When an In atom (bonded to 6 O; 3.43 Å from the defect) at interstitial H (charge -1; as H on metal; nearest metals Zn at 1.7 Å, Ga at 1.9 Å, In at 3.0 Å, In at 3.3 Å and Zn at 3.4 Å) in non-crystalline InGaZnO4 is calculated with DFT (r2SCAN) (remark: not checked against measurements; a learned potential made the glass; usually not the lowest form at this charge; without the cell's charged background, about 0.2 eV higher per unit of positive charge; with the core hole its sign may differ), the ΔEB(In 1s, initial state) with respect to the pristine-film In average is -0.50 eV and the initial-state In 1s core-level shift (CLS) from the same atom's binding energy in the pristine structure is -0.02 eV.